{"formula": "InGaBi2", "sg": "Pmm2", "xc": "HSE06", "remark": "doubtful", "⟨vF⟩ [10⁵ m/s]": 12.29}